With vdW-DF-cx, we obtain for AlNbO4 (Pnc2, No. 30) (under uniaxial strain of +2.4% in the [100] direction, other dimensions fixed) a strain-induced change in total energy of 6.354 meV per atom and a uniaxial stress (+ tensile, − compressive) of 8.776 GPa.

Calculations on VRhZn (P4/nmm, No. 129) (-1% (001) biaxial strain) with r²SCAN yield a strain-induced change in total energy of 2.251 meV per atom and a mean in-plane stress σ∥ (positive = tensile) of -2.636 GPa.

Calculations on Mg2Cd4TeSSe4 (C2/m, No. 12) (-1.5% (001) biaxial strain) with r²SCAN yield a strain-induced change in total energy of 3.964 meV per atom and a mean in-plane stress σ∥ (positive = tensile) of -1.916 GPa.

With GFN1-xTB (tight binding), we obtain for AlB6N4P3 (R3m, No. 160) (-1.5% (0001) biaxial strain) a strain-induced change in total energy of 5.979 meV per atom and a mean in-plane stress σ∥ (positive = tensile) of -7.028 GPa.

Calculations on chalcopyrite MgSiP2 (I-42d) (-0.75% uniaxial strain along [001]) with WC yield a strain-induced change in total energy of 0.101 meV per atom and a uniaxial stress (+ tensile, − compressive) of -0.204 GPa.

Calculations on zinc-blende BeO (+3% (001) biaxial strain) with GGA-PBEsol yield a strain-induced change in total energy of 12.44 meV per atom and a mean in-plane stress σ∥ (positive = tensile) of 9.519 GPa.

Calculations on Mg4CuGa (I422, No. 97) (-1.5% (100) biaxial strain) with r²SCAN (remark: doubtful) yield a strain-induced change in total energy of 1.642 meV per atom.

With r²SCAN, we obtain for Ca3WO6 (C2/m, No. 12) (+3% [100] uniaxial strain) a strain-induced change in total energy of 6.974 meV per atom and a uniaxial stress (+ tensile, − compressive) of 5.627 GPa.

Calculations on Tl2ZrF6 (P-3m1, No. 164) (+3% (0001) biaxial strain) with GGA-PBEsol yield a strain-induced change in total energy of 4.195 meV per atom and a mean in-plane stress σ∥ (positive = tensile) of 1.248 GPa.

Calculations on Ba2SrCu3O6 (C2/m, No. 12) (+2.4% (100) biaxial strain) with r²SCAN yield a strain-induced change in total energy of 11.65 meV per atom and a mean in-plane stress σ∥ (positive = tensile) of 5.194 GPa.

With GGA-PBEsol, we obtain for MgZnO2 (P4/mmm, No. 123) (under uniaxial strain of +1% in the [110] direction, other dimensions fixed) a strain-induced change in total energy of 0.487 meV per atom and a uniaxial stress (+ tensile, − compressive) of 2.562 GPa.

With r²SCAN, we obtain for ZnGeN2 (I-42d, No. 122) (-1% (001) biaxial strain) a strain-induced change in total energy of 1.852 meV per atom and a mean in-plane stress σ∥ (positive = tensile) of -2.495 GPa.

Calculations on SO3 (P21/c, No. 14) (+2.25% (001) biaxial strain) with rVV10 yield a strain-induced change in total energy of 1.861 meV per atom and a mean in-plane stress σ∥ (positive = tensile) of 0.946 GPa.

With MACE-MPA-0 (machine-learned potential), we obtain for CaSb2SnO6 (R3, No. 146) (+1.5% [1-100]/[0001] shear strain) a strain-induced change in total energy of 0.122 meV per atom and a shear stress τ of 0.154 GPa.

Calculations on SiGe (P-6m2) (-0.5% biaxial strain in the (0001) plane) with r²SCAN yield a strain-induced change in total energy of 0.801 meV per atom and a mean in-plane stress σ∥ (positive = tensile) of -1.124 GPa.

With GFN1-xTB (tight binding), we obtain for Sn4SiGe5 (Imm2, No. 44) (-3% (010) biaxial strain) a strain-induced change in total energy of 11.14 meV per atom and a mean in-plane stress σ∥ (positive = tensile) of -2.144 GPa.

With MS-PBEl, we obtain for β-NaFeO2-type MgSiN2 (+1.5% (100) biaxial strain) a strain-induced change in total energy of 4.912 meV per atom and a mean in-plane stress σ∥ (positive = tensile) of 5.195 GPa.

Calculations on BaPdCuGa (R3m, No. 160) (-1.5% (0001) biaxial strain) with GGA-PBEsol (remark: doubtful) yield a strain-induced change in total energy of 5.666 meV per atom.

Calculations on MgAl2O4 spinel (Fd-3m, No. 227) (-1.6% (111) biaxial strain) with PET-MAD-S 1.6+D3(BJ) (machine-learned potential) yield a strain-induced change in total energy of 7.059 meV per atom and a mean in-plane stress σ∥ (positive = tensile) of -7.695 GPa.

Calculations on MgZnGeS4 (I-4, No. 82) (under uniaxial strain of +2.4% in the [110] direction, other dimensions fixed) with GGA-PBEsol yield a strain-induced change in total energy of 2.915 meV per atom and a uniaxial stress (+ tensile, − compressive) of 1.797 GPa.

With OFR2, we obtain for GaAl3N4 (P-4m2, No. 115) (-2.4% (001) biaxial strain) a strain-induced change in total energy of 11.31 meV per atom and a mean in-plane stress σ∥ (positive = tensile) of -7.224 GPa.

Calculations on Co2NiSi3P6 (C2, No. 5) (under biaxial strain of +2.4% in the (010) plane, other dimensions fixed) with HSE yield a strain-induced change in total energy of 14.32 meV per atom and a mean in-plane stress σ∥ (positive = tensile) of 5.649 GPa.

With LDA, we obtain for ScInN2 (R-3m) (+0.8% biaxial strain in the (0001) plane) a strain-induced change in total energy of 2.117 meV per atom and a mean in-plane stress σ∥ (positive = tensile) of 3.581 GPa.

With GGA-PBEsol, we obtain for GaAl2P3 (I-4m2, No. 119) (-1% (001) biaxial strain) a strain-induced change in total energy of 1.756 meV per atom and a mean in-plane stress σ∥ (positive = tensile) of -1.351 GPa.

With GGA-PBEsol, we obtain for NaCl-type MgSe (+1.2% [001] uniaxial strain) a strain-induced change in total energy of 0.946 meV per atom and a uniaxial stress (+ tensile, − compressive) of 1.270 GPa.

Calculations on PbCdSn2Te4 (P2/m) (-1.6% uniaxial strain along [001]) with LDA yield a strain-induced change in total energy of 1.146 meV per atom and a uniaxial stress (+ tensile, − compressive) of -0.731 GPa.

With PET-MAD-S 1.6 (machine-learned potential), we obtain for Rb2ZnGeSe4 (I-42m, No. 121) (-1% (100) biaxial strain) a strain-induced change in total energy of 1.234 meV per atom and a mean in-plane stress σ∥ (positive = tensile) of -0.696 GPa.

Calculations on Ba4SiGeS4Se4 (Pm, No. 6) (-1.5% [010] uniaxial strain) with GGA-PBEsol yield a strain-induced change in total energy of 1.217 meV per atom and a uniaxial stress (+ tensile, − compressive) of -0.956 GPa.

With SG4, we obtain for Ag2HgGeTe4 (I-4, No. 82) (+1.5% (001) biaxial strain) a strain-induced change in total energy of 1.482 meV per atom and a mean in-plane stress σ∥ (positive = tensile) of 0.536 GPa.

With GFN1-xTB (tight binding), we obtain for InGaAl4P2As4 (Cm, No. 8) (+3% (100) biaxial strain) a strain-induced change in total energy of 13.74 meV per atom and a mean in-plane stress σ∥ (positive = tensile) of 3.264 GPa.

With MACE-MPA-0 (machine-learned potential), we obtain for InAlPSb (R3m, No. 160) (+2.4% [1-100] uniaxial strain) a strain-induced change in total energy of 2.933 meV per atom and a uniaxial stress (+ tensile, − compressive) of 1.425 GPa.

With r2SCAN+D3(BJ), we obtain for Al2B3N5 (R3m) (-2.25% biaxial strain in the (0001) plane) a strain-induced change in total energy of 17.44 meV per atom and a mean in-plane stress σ∥ (positive = tensile) of -17.06 GPa.